DFT results

At the r²SCAN molecular dynamics level, the recoil ejection of SiHF from the surface of Si0.5Ge0.5(100)-(2×1), with one H on each dimer atom, then modified (added HF: 3.3 per nm²) (kick along the outward normal to the group SiHF as a whole, which has 2 Si-Ge bonds to the surface and whose Si lies 3.13 Å below the highest atom, 1.22 nm² cell at 0 K, one trajectory after a recoil of 5.479 eV) shows a backward pull on the SiHF unit 212.54 fs into the trajectory of 0.03 eV/Å, a backward pull on the SiHF unit 275.54 fs into the trajectory of 0.02 eV/Å and a backward pull on the SiHF unit 340.04 fs into the trajectory of 0.00 eV/Å.